Computed values

We ran transition-state theory on r²SCAN+rVV10 on the reaction O-H* + Hf(NEtMe)4 → O-Hf(NEtMe)3* + HNEtMe (Hf(NEtMe)4 = tetrakis(ethylmethylamido)hafnium) at a full inhibitor layer of butylphosphonic acid (bound by BuPO3H2 + OH* → PC4H10O3* + H2O; 3.4 per nm²), less one molecule per cell, on amorphous SiO2 with 4.1×10¹⁴ OH/cm² (A = 1.45 nm², P = 10 Pa) (remark: not checked against measurements; an unconfirmed saddle; one patch of a glass that a learned potential made; the separated products may be too high; the slab has a lower form; with estimated vibrations) and found that its log10(net TOF / s⁻¹) at 150 °C, without competing reactions is 0.0, its log10(net TOF / s⁻¹) at 250 °C, without competing reactions is -1.5 and its log10(net TOF / s⁻¹) at 350 °C, without competing reactions is -2.5.